Computed values

| Formula | Symmetry | System | Method | Remark | Result | expt. |
|---|---|---|---|---|---|---|
| Y4NiCu3 | No. 123 | - | PBEsol | - | ΔH_f -0.25 eV/atom | - |
| BeZnI2Br2 | No. 5 | - | TASK | doubtful | electron band mass 1.16 m₀ | - |
| TiVGe2Si2 | No. 22 | - | HSE06 | - | calculated E_g 0.00 eV | - |
| In3GaSeS3 | Pm | -3% biaxial strain in the (001) plane | LDA | - | calculated smallest direct gap 1.608 eV | - |
| TlCdInI3Br3 | No. 1 | - | PBEsol | - | ε_∞ (isotropic average) 4.963; long-wavelength refractive index n_∞ averaged over polarisation directions 2.228 | - |
| Ge3C | Imm2 | - | r2SCAN | - | average DOS within approximately ±0.2 eV of the Fermi level 0.191 states/eV per atom | - |
| MgScHf2N | No. 123 | - | PET-MAD-S 1.6 (machine-learned potential) | - | modulus of rigidity (Hill average) 67.38 GPa; Young's modulus E in the Hill approximation 168.6 GPa; elastic stiffness coefficient c11 199.0 GPa; elastic stiffness coefficient c12 92.25 GPa; elastic stiffness coefficient c13 71.33 GPa; elastic stiffness coefficient c33 159.7 GPa | - |
| CsGaSbH | No. 156 | - | M06 | - | calculated smallest direct gap 1.775 eV | - |
| TaPt5 | No. 65 | at 4 GPa | EAM (force field) | without LO-TO splitting | highest Γ-point phonon frequency 166 cm-1 | - |
| NbN | No. 8 | - | r2SCAN | - | λ_ep 0.554; conduction-electron mean free path at 300 K 3.559 nm | NbN (phase not stated): electron–phonon coupling constant 0.95 (femtosecond pump-probe reflectivity) |
| SrPdAg4 | No. 187 | - | PBEsol | - | bulk modulus 88 GPa | - |
| HfSnPtSe6 | R3 | at 3 GPa | HSE12s | - | calculated smallest direct gap 1.611 eV | - |
| AlSnCu | No. 46 | - | PET-OMat-S (machine-learned potential) | - | polycrystalline shear wave velocity 1.942 km s⁻¹; elastic-constant Debye temperature T_D 247.0 K | - |
| Mn2CoNi9 | P-3m1 | - | r2SCAN | - | ΔH_f -0.15 eV/atom | - |
| Sr2Sc2O2S3 | No. 12 | - | r2SCAN | - | electron band mass 0.78 m₀ | - |
| Cd3SnSeTe3 | R3m | - | r2SCAN+D3(BJ) | - | ΔH_f -0.40 eV/atom | - |